According to r2SCAN meta-GGA, Er on In's site in bixbyite In2O3 (on the 24d site with 6 O neighbours at a mean 2.19 Å) has a closest erbium–oxygen distance, charge state 0 of 2.18 Å and an off-center distance of the Er dopant, charge state 0 of 0.00 Å. At the r2SCAN meta-GGA level, Er on In's site in ZnInGaO4 (R3m) (remark: this charge state isn't settled) shows a closest erbium–oxygen distance, charge state +1 of 2.23 Å and an off-center distance of the Er dopant, charge state +1 of 0.20 Å.